iridium thermal ALD on Ir(100) with [Ir(η⁵-C5H4Me)(η⁴-1,3-C6H8)] as the metal source and H2O as the counter-reactant, doses: 10 Pa for 2 s then 100 Pa for 10 s, with 5 s purges, chd: 1,3-cyclohexadiene; a mean-field microkinetic model on RPBE//rev-vdW-DF2 (worse than guessing on published processes) (remark: this model missed its lab check; the precursor already loosens a ligand as it lands; the model has no sink for the precursor's carbon, so any that stays limits growth; no sign that the precursor is stable); highest temperature of the ALD window, scanned from 50 to 400 °C: 400 °C
thermal Ru ALD on Ru(10-11) using sequential pulses of Ru(acac)2(CO)2, O3 and H2, doses: 10 Pa for 2 s then 100 Pa for 10 s then 100 Pa for 10 s, with 5 s purges, acac: acetylacetonate; a mean-field microkinetic model on optB88-vdW//rev-vdW-DF2 (worse than guessing on published processes) (remark: this model missed its lab check; the precursor already loosens a ligand as it lands; the model has no sink for the precursor's carbon, so any that stays limits growth; no sign that the precursor is stable; saturation is unsure, as dense layers rebuild the surface); highest temperature of the ALD window, scanned from 50 to 400 °C: 400 °C
plasma-free, thermal ALD of MnP-type RhSi on its own Si-terminated (011) face (indexed with b < a < c), dosing RhCl3 before Si3H8, doses: 10 Pa for 2 s then 100 Pa for 10 s, with 5 s purges; a mean-field microkinetic model on rev-vdW-DF2 (worse than guessing on published processes) (remark: this model missed its lab check; growth from the precursor alone may be false; some by-products' volatility is assumed; saturation is unsure, as dense layers rebuild the surface; rests on which adsorbates are assumed to crowd each other; by-products leave only because the model's crowding weakens their binding; a dose's limit may be the assumed depth at some temperatures; near this end, the deposit may be partly another silicide or the metal; near this end, growth may be false, as a reactant would probably just condense); highest temperature of the ALD window, scanned from 50 to 400 °C: 175 °C